First-principles data

r2SCAN molecular dynamics predicts that the recoil ejection of TiO from the surface of O/TiN(100) at a coverage of 8.4 atoms/nm² on the initially bare surface (single trajectory, E_recoil = 13.85 eV, TiO with its bridging ligands kicked collectively along the outward normal, 5 Ti–N + 1 O–Ti bonds to the surface, Ti depth 1.80 Å below the top atom, cell area 0.71 nm², 0 K) has a restoring force on the TiO group at t = 8.37 fs of 5.25 eV/Å, a restoring force on the TiO group at t = 17.6 fs of 6.32 eV/Å, a restoring force on the TiO group at t = 28.06 fs of 3.82 eV/Å, a restoring force on the TiO group at t = 39.82 fs of 2.65 eV/Å, a restoring force on the TiO group at t = 52.42 fs of 1.43 eV/Å and a restoring force on the TiO group at t = 67.57 fs of 1.04 eV/Å.